Simulation summary

DFT (r2SCAN) gives a vanadium-on-nickel substitution in 2H-barium nickelate (P6₃/mmc, #194) (1 out of 6) a unit cell dimension a of 5.670 Å, a c lattice constant of 4.784 Å, a mean distance between the dopant and its 6 nearest neighbours of 1.888 Å and an atomic volume change ΔΩ/Ω0 of 0.818 %.